1. ZnMg5N4 (Pmmn, No. 59), Be interstitial: the study of a defect (r2SCAN, against HSE06's band edges) E_form (mid-gap Fermi level, growth conditions favoring the defect) 0.65 eV, midgap interstitial formation energy E_form relative to the elemental phase -1.32 eV
2. Cd3Mg2Se5 (I-4m2, No. 119), As incorporated on the Se sublattice: the study of a defect (r2SCAN+rVV10, against HSE06's band edges, with one trapped carrier's self-interaction removed) E_form (mid-gap Fermi level, growth conditions favoring the defect) 0.93 eV
3. CaO3 (Aea2), Ag on Ca's site: the study of a defect (r2SCAN, against HSE06's band edges, with one trapped carrier's self-interaction removed) E_form (mid-gap Fermi level, growth conditions favoring the defect) 0.31 eV, ΔHf of the defect at EF = E_VBM + Eg/2 on its energetically preferred site, in its most favorable growth limit 0.31 eV
4. zinc-blende indium antimonide, P interstitial: the study of a defect (r2SCAN, against HSE06's band edges) E_form (mid-gap Fermi level, growth conditions favoring the defect) 2.17 eV, midgap interstitial formation energy E_form relative to the elemental phase 1.91 eV
5. Lu2Ba3O6 (I4/mmm, No. 139), Na interstitial: the study of a defect (r2SCAN, against HSE06's band edges) E_form (mid-gap Fermi level, growth conditions favoring the defect) 0.01 eV, midgap interstitial formation energy E_form relative to the elemental phase 0.01 eV
6. PdGeS3 (C2/m), Bi on Ge's site: the study of a defect (r2SCAN+rVV10, against HSE06's band edges) E_form (mid-gap Fermi level, growth conditions favoring the defect) 1.73 eV
7. MoW3Se8 (P-6m2, No. 187), P incorporated on the Se sublattice: the study of a defect (r2SCAN+rVV10, against HSE06's band edges) E_form (mid-gap Fermi level, growth conditions favoring the defect) 0.60 eV
8. ZrMg2O4 (C2/m, No. 12), Ti interstitial: the study of a defect (r2SCAN, against HSE06's band edges) E_form (mid-gap Fermi level, growth conditions favoring the defect) -1.55 eV, midgap interstitial formation energy E_form relative to the elemental phase -1.81 eV
9. HgCu2GeSe2S2 (C2, No. 5), H interstitial: the study of a defect (r2SCAN, against HSE06's band edges) E_form (mid-gap Fermi level, growth conditions favoring the defect) 1.31 eV
10. wurtzite cadmium telluride, H interstitial: the study of a defect (r2SCAN, against HSE06's band edges) E_form (mid-gap Fermi level, growth conditions favoring the defect) 1.79 eV
11. Mg3CdSe4 (P-43m), Ag on Mg's site: the study of a defect (r2SCAN+rVV10, against HSE06's band edges, with one trapped carrier's self-interaction removed) E_form (mid-gap Fermi level, growth conditions favoring the defect) 0.62 eV
12. ilmenite-type zinc metagermanate (R-3, No. 148), Mg interstitial: the study of a defect (r2SCAN, against HSE06's band edges) E_form (mid-gap Fermi level, growth conditions favoring the defect) 0.32 eV, midgap interstitial formation energy E_form relative to the elemental phase -3.31 eV